With r2SCAN+rVV10, we obtain for a surface O atom (bonded to H and Si, and to Zn of the adsorbate; 0.1 Å below the adsorbate-free surface's top heavy atom) beside the adsorbed product of the step Zn-O-H* + Hf(NMe2)4 → Zn-O-Hf(NMe2)3* + HNMe2 (earlier: ZnMe2 binds at O-H and loses Me as CH4, then H2O replaces the grafted group's Me with OH, releasing CH4) on hydroxylated α-cristobalite SiO2(101) (single silanols, 4.9 OH/nm²) (at a coverage of 0.61/nm²) (remark: the product may have lower forms) a bond length O-H of 0.97 Å, a bond length O-Si of 1.66 Å and a bond length O-Zn (to the adsorbate) of 2.17 Å.

Calculations on a surface O atom (bonded to H and 2 Al, and to Al of the adsorbate; donating 2 H bonds to O; 0.1 Å above the adsorbate-free surface's top heavy atom) beside the adsorbed product of the step O-AlMe2* + O3 → O-AlMe(CH2-OOOH)* (earlier: AlMe3 monomer binds at O-H and loses Me as CH4) on hydroxylated α-Al2O3 (0001) facet with bridge-bonded OH at a surface concentration of 15.3/nm² (at a coverage of 0.73/nm²) with r2SCAN+rVV10 (remark: the product may have lower forms) yield a bond length O-H of 0.98 Å, a shortest bond length O-Al of 1.88 Å, a longest bond length O-Al of 2.12 Å, a bond length O-Al (to the adsorbate) of 2.06 Å and a shortest hydrogen-bond length from H to its acceptor (donated to O) of 1.96 Å.